In the lab, unstrained MnSn2 (CuAl2 (C16) type, I4/mcm) shows c = 5.445 Å (X-ray diffraction). According to DFT (PBE), MnSn2 (I4/mcm) (-1% uniaxial strain along [100]) has a cell length c of 5.410 Å, a density of 8.262 g/cm3, an average distance from each atom to its closest neighbor of 2.771 Å, a minimum first-shell distance around Sn of 2.804 Å, a longest Sn–neighbour distance in the first coordination sphere of 3.500 Å and a ⟨ε_⊥⟩ of 0.161 %.
According to WC, beta-MgPd3 (remark: doubtful) has an average band velocity magnitude at E_F of 3.268 10⁵ m/s.